Simulation summary

Formula  Symmetry  Theory  Remark  Result
BiLaSe  P4/nmm, #129  Boltzmann equation in r2SCAN  without scattering by electrons; metallic, and in good metals electrons carry most of the heat; the lattice part leaves out scattering by electrons, so may be too high  κL,max/κL,min at 300 K (r2SCAN, BTE) 3.56; lattice thermal conductivity along the least conductive direction at 300 K (BTE, r2SCAN) 1.73 W m-1 K-1; directionally averaged lattice thermal conductivity κL at 300 K from the r2SCAN phonon BTE 4.67 W m-1 K-1; average lattice thermal conductivity at 300 K for a grain size of 20 nm (r2SCAN) 2.42 W m-1 K-1
GaNb5Sb2(1 0 0) slab  I4/mcm, #140  r²SCAN  -  surface energy 1.76 J/m²
Mg3SbN  Pm-3m, #221  HSE  -  average volume per atom 16.4 Å3/atom
GaCo2U  P63/mmc, #194  r²SCAN  -  B0 107 GPa